Calculated properties

| compound | symmetry | system | method | γ<sub>surf</sub> for the energetically favoured termination of the easiest face under C-richest conditions [J/m2] | work function ϕ (energetically favoured facet and termination, most carbon-rich conditions) [eV] |
|---|---|---|---|---|---|
| LuB<sub>2</sub>C<sub>2</sub> | #55 | rich: C | r²SCAN | 1.89 | 5.60 |